Computed values

formula; theory; remark; log10 of the desorption rate constant in s⁻¹ at 200 °C; log10 of the desorption rate constant in s⁻¹ at 300 °C; log10 of the desorption rate constant in s⁻¹ at 400 °C
CpH adsorbed on Si-terminated hexagonal MoSi2(10-11); detailed balance with unit sticking on optB88-vdW//rev-vdW-DF2; the same calculation in rev-vdW-DF2 missed its lab check on binding energies; 4.5; 6.8; 8.4
MoOF2 adsorbed on the Mo(110) surface; detailed balance with unit sticking on r²SCAN+rVV10//rev-vdW-DF2; "the same calculation in rev-vdW-DF2 missed its lab check on binding energies; some starts fell apart, so it may be short-lived"; -30.2; -21.8; -15.9